Compound & Case & Functional & Remark & Minimum formation energy among the sites for charge +2 [eV] \\
\hline
oxygen vacancy in amorphous InGaZnO$_{4}$ & 168-atom sample no. 5, Fermi level at the conduction band minimum, against ½O2 & DFT-HSE06 & a learned potential made the glass; not checked against measurements; corrected for the glass's own relaxation & 2.36 \\